Computed values

wurtzite BeO (P63mc), Si on Be's site, neutral, 1e20 defects/cm³
functional: HSE06 (partly with r2SCAN force constants) + T-matrix and Boltzmann transport
remark: the same calculation in r2SCAN missed its lab check
average inverse phonon lifetime due to defects at 3 THz: 68 ns⁻¹
average inverse phonon lifetime due to defects at 4 THz: 83 ns⁻¹
average inverse phonon lifetime due to defects at 6 THz: 210 ns⁻¹
average inverse phonon lifetime due to defects at 8 THz: 170 ns⁻¹
average inverse phonon lifetime due to defects at 12 THz: 140 ns⁻¹
average inverse phonon lifetime due to defects at 16 THz: 150 ns⁻¹

wurtzite gallium(III) nitride, iridium at the gallium position (IrGa), charge state +2, free-carrier scattering neglected, defect concentration 1 × 10²⁰ cm⁻³
functional: PBEsol (partly with r2SCAN force constants) + T-matrix and Boltzmann transport
remark: the same calculation in r2SCAN missed its lab check on dopants that give free carriers; the defect's scattering is probably a little low; from a small supercell, whose images affect the defect strongly
average inverse phonon lifetime due to defects at 1 THz: 0.26 ns⁻¹
average inverse phonon lifetime due to defects at 1.5 THz: 2.3 ns⁻¹
average inverse phonon lifetime due to defects at 2 THz: 28 ns⁻¹
average inverse phonon lifetime due to defects at 3 THz: 120 ns⁻¹
average inverse phonon lifetime due to defects at 4 THz: 46 ns⁻¹
average inverse phonon lifetime due to defects at 6 THz: 64 ns⁻¹